crystal  symmetry  case  theory  remark  result
Ba2CuZn  P63/mmc  -  r2SCAN meta-GGA  -  formation energy per atom -0.1 eV atom⁻¹
As<sub>32</sub>Cd<sub>7</sub>Ge<sub>8</sub>HfIn<sub>16</sub>  #121  -  r2SCAN+rVV10  -  crystal density 5.63 g/cc; formation energy with respect to competing phases 52 meV per atom; cohesive energy 3.18 eV atom⁻¹; total DOS at the Fermi energy 0.12 per eV per atom
La2Mg3Ag9  C222  neutral La vacancy  r2SCAN meta-GGA  -  vacancy-induced change in total magnetic moment 0.00 Bohr magnetons
platinum gallium arsenide PtGa<sub>26</sub>As<sub>27</sub>  #216  -  r2SCAN meta-GGA  -  formation energy per atom -0.4 eV atom⁻¹
intermetallic Co<sub>4</sub>Ni<sub>5</sub>(301) surface  #139  -  r2SCAN meta-GGA  -  r2SCAN molecular adsorption energy of H<sub>2</sub>O -0.48 eV
tantalum germanide Ta<sub>3</sub>Ge  #82  -  r2SCAN meta-GGA  -  average volume per atom 17 Å³/atom
Zn2Sn2AsP3  C2  -  a search for surface states (r2SCAN+rVV10)  may differ on a face or cut of like energy  calculated band gap of the surface at the semilocal level 0.68 eV
calcium molybdenum oxide Ca<sub>3</sub>Mo<sub>2</sub>O<sub>7</sub>  #36  -  r2SCAN+U  -  magnetic moment 0.0 μ_B/atom
AsFeO<sub>6</sub>Si  #163  -  HSE06 hybrid DFT  -  magnetic moment 0.0 μ_B/atom
promethium indium telluride Pm<sub>2</sub>InTe  #225  -  r2SCAN meta-GGA  -  average volume per atom 29 Å³/atom
yttrium nickel boride Y<sub>3</sub>Ni<sub>19</sub>B<sub>10</sub>  #12  carbon at an interstitial site  r2SCAN meta-GGA  with the framework broken  E<sub>bind</sub> (single C interstitial) -1.74 eV
intermetallic Sc<sub>2</sub>MnNi<sub>3</sub>  #166  -  r2SCAN meta-GGA  -  bulk modulus B<sub>0</sub> 126 GPa
Ag<sub>2</sub>BGaSe<sub>4</sub>  #82  -  DD-r2SCANH with spin-orbit coupling  -  difference between the lowest direct and fundamental band gaps (E<sub>dir</sub> − E<sub>g</sub>) in DD-r2SCANH 0.01 eV
purple bronze Mo<sub>6</sub>O<sub>17</sub>Tl  -  -  r2SCAN, for its lowest face  -  γ<sub>s</sub> 0.21 J m⁻²; work function 4.72 eV
perovskite GaHoO<sub>3</sub>  -  -  r2SCAN meta-GGA  -  formation energy per atom -3.0 eV atom⁻¹
titanium zinc nitride Ti<sub>3</sub>Zn<sub>2</sub>N  #213  (110)-oriented surface  r2SCAN meta-GGA  -  surface formation energy 2.1 J m⁻²